formula & space group & case & method & remark & result \\
\hline
BaFeN$_2$(130) surface & #64 & Ba termination above N, Fe, N and Ba, from the bulk band edges & DFT-r2SCAN & The ionisation energy lies outside the usual range, so it may be wrong & electron affinity 1.14 eV \\
alpha-quartz SiO2 & P3221 & C on Si's site next to Mg on Si's site & DFT-r2SCAN & the host may rearrange around C_Si–Mg_Si(+1); C_Si–Mg_Si can rearrange into a lower defect & ε(+/0) − E$_v$ 0.45 eV \\
defect chalcopyrite CdAl$_2$Te$_4$ & #82 & Li-for-Cd substitution (LiCd) & r²SCAN+rVV10 with HSE06 band edges & further charges may be stable & ZPL (e⁻ capture at q = 0) 2.18 eV; d$_{FC}$ (electron capture, initial charge state 0) 0.28 eV; avg. phonon energy (e⁻ capture at q = 0) 27 meV; lower bound on the HR factor for electron capture at charge 0 10.5; classical activation energy for non-radiative electron capture by a centre of charge 0 3.18 eV; peak photon energy emitted if electron capture by the 0 charge state is radiative 1.90 eV \\
Sr9Sn3O2 & P-3m1 & (01-12) surface, ending in half a plane of Sr over Sr3Sn3O2, from the bulk band edges & DFT-r2SCAN & - & electron affinity 1.80 eV \\
Ag2GeS3 & Cmc21 & neutral Ag vacancy, Ag-rich & DFT-r2SCAN & - & defect formation energy (no ionic relaxation) 1.11 eV \\
RbBSe$_3$ & #14 & Cl-for-Se substitution (ClSe), 4e site (0.04, 0.69, 0.86) & DD-RSH-CAM & further charges may be stable & ε(+/−) − E$_v$ 1.71 eV; E$_c$ − ε(+/−) 1.57 eV \\
SrCoP(001) surface & #129 & Sr termination above P & r²SCAN+rVV10 & - & specific surface energy 0.49 J m-2 \\
InGaZnO$_4$ & #10 & Al–vacancy complex (AlGa–VIn), chemically ordered alloy & DFT-r2SCAN & Al_Ga–v_In can rearrange into a lower defect & E$_{bind}$ (positive means attraction) for Al$_{Ga}^{0}$ + Vac$_{In}^{3-}$ → (Al$_{Ga}$-Vac$_{In}$)$^{3-}$ -0.02 eV \\
Hf3ZrS8 & R-3m & interstitial Zr, in the growth that favours it most & r²SCAN+rVV10 with HSE06 band edges & further charges may be stable & formation energy ΔE$_f$ with the Fermi level at the center of the bandgap -0.66 eV \\
ScTiRu$_2$(111) surface & #225 & a half-occupied layer of Ru termination above Sc & DFT-r2SCAN & - & work function φ 3.59 eV \\
Ag(NH$_3$)Br(100) surface & #11 & Br termination above 2 H, from the bulk band edges & DFT-HSE06 & - & VBM depth below vacuum 7.58 eV \\
Ag$_2$CdGeS$_4$ & #31 & N-for-S substitution (NS), 2a position with (x, y, z) = (0, 0.38, 0.87) & r²SCAN with HSE06 band edges & - & ε(0/−) − E$_v$ 0.80 eV; E$_c$ − ε(0/−) 0.95 eV \\
baddeleyite (ZrO$_2$) & - & Mg–Sr complex (MgZr–SrZr) & DFT-HSE06 & - & E$_{bind}$ (positive means attraction) for Fermi energy at mid-gap -0.52 eV; E$_{bind}$ (positive means attraction) for Fermi energy at the conduction band edge -0.52 eV \\
Sr$_2$Bi$_2$O$_5$ & #11 & Cl-for-O substitution (ClO), defect at 4f (0.19, 0.51, 0.93), synthesis conditions under which it forms most readily & r²SCAN with HSE06 band edges & - & defect formation energy at the valence band maximum (q = +1) -0.12 eV; defect formation energy at the valence band maximum (q = 0) 2.50 eV; defect formation energy at the valence band maximum (q = -1) 5.35 eV \\
Bi2Cu2O2SeS & P4mm & neutral Cu vacancy, Cu-rich & DFT-r2SCAN & - & defect formation energy 0.17 eV \\
sinoite (Si$_2$N$_2$O) & - & vacancy–H complex (Vac$_{Si}$–H$_{i}$) & DFT-r2SCAN & the host may rearrange around v_Si–H_i(+1); the host may rearrange around v_Si–H_i(0); v_Si–H_i(0) may not be converged & metastable ε(+/0) − E$_v$ 1.14 eV \\